formula & symmetry & case & experiment & theory & E$_{form}$ [eV atom⁻¹] \\
\hline
Cd2BeTe3 & Cmc21 & - & - & HSE06 & -0.54 \\
MnIr8 & I4/mmm & - & - & r2SCAN & -0.10 \\
trigonal SnB$_6$Se$_8$ & P$\bar{3}$m1, no. 164 & - & - & r2SCAN+rVV10 & -0.24 \\
tetragonal BiGeS$_4$ & I$\bar{4}$2m, no. 121 & - & - & r2SCAN+rVV10 & -0.14 \\
rhombohedral RuAl$_2$Si & R3m, no. 160 & - & - & r2SCAN & -0.38 \\
trigonal LaGa$_3$N$_4$ & P3$_1$21, no. 152 & NM calculation & - & r2SCAN & -0.79 \\
orthorhombic Ge$_2$NbO$_6$ & Cmcm, no. 63 & - & - & r2SCAN & -2.12 \\
vanadium(IV) oxide(B) & - & - & V2O4 (α, P21/c): formation enthalpy -341.1 kcal/mol, or -2.465 eV/atom (298 K) & r2SCAN+U & -2.46 \\
hexagonal SrPtAs & P6$_3$/mmc, no. 194 & - & - & r2SCAN & -1.15 \\
Cr7Ge & P-4m2 & - & - & r2SCAN & 0.02 \\
orthorhombic AgNiO$_3$ & Cmmm, no. 65 & - & - & r2SCAN & -0.56 \\
tetragonal AgCuCdSiSe$_4$ & I$\bar{4}$, no. 82 & - & - & r2SCAN & -0.45 \\
monoclinic La$_2$V$_2$Ge$_3$ & P2/m, no. 10 & - & - & r2SCAN & -0.66 \\
FeSi3P5 & P63/mmc & - & - & r2SCAN+rVV10 & -0.11 \\
orthorhombic BaMgSn$_2$Se$_6$ & Pccn, no. 56 & NM calculation & - & r2SCAN & -1.01 \\
triclinic CuMoTe$_2$S$_6$ & P1, no. 1 & - & - & r2SCAN+rVV10 & -0.31 \\
tetragonal copper(I) orthovanadate (Cu$_3$VO$_4$) & I$\bar{4}$2m, no. 121 & - & - & r2SCAN+U+rVV10 & -1.33 \\
Ti2GeWN6 & P21/c & - & - & r2SCAN & -0.91 \\
tetragonal Na$_2$CuSiO$_4$ & P4$_2$/m, no. 84 & - & - & r2SCAN+U & -2.08 \\
rhombohedral Ni$_3$CoMnGeO$_8$ & R3m, no. 160 & - & - & r2SCAN+U & -1.52 \\
RuNa2SbO6 & R-3 & - & - & r2SCAN & -1.60 \\
tetragonal Pb$_3$TiO$_4$ & I4/mcm, no. 140 & - & - & r2SCAN+U+rVV10 & -1.81 \\
monoclinic Li$_{24}$Zr$_6$O$_{19}$(O$_2$)$_5$ & Cm, no. 8 & - & - & r2SCAN+rVV10 & -2.43 \\
orthorhombic ReFeNi$_2$ & Pmmm, no. 47 & - & - & r2SCAN & 0.04 \\